Simulation summary

Within DFT-PBEsol, strontium iridium nickel phosphide (SrIrNiP2) (space group I-4m2, No. 119) (lattice parameters set to CaIrNiP2 values) is found to have a D(E) averaged from about 0.2 eV below to about 0.2 eV above E_F of 0.650 states/eV per atom, a direction-averaged Drude plasma frequency of 3.368 eV, an in-plane Drude plasma frequency of 2.862 eV, a c-axis Drude plasma frequency of 4.199 eV, a bulk resistivity × MFP, directional mean of 16.13 10⁻¹⁶ Ω m² and a ρλ figure of merit for basal-plane transport of 19.75 10⁻¹⁶ Ω m².

Within vdW-DF, stannite Cu2HgSnS4 (uniaxially strained by +1% along [110]) is found to have a strain energy of 0.428 meV per atom and a uniaxial stress (tension positive) of 0.570 GPa.

Within DFT-r2SCAN, RbKCaSnO4 (space group P2/m, No. 10) (-3% isotropic strain within the (001) plane) is found to have a V/N of 15 Å³/atom.

GeSi6C (space group P3m1, No. 156) was studied in DFT-r2SCAN, where its crystal density equals 2.923 g/cm^3, its mean nearest-neighbour (NN) spacing equals 2.216 Å, its unit-cell edge length a equals 3.674 Å, its lattice parameter c equals 12.30 Å and its average distance from the Ge site to the atoms in its nearest-neighbour shell equals 2.029 Å.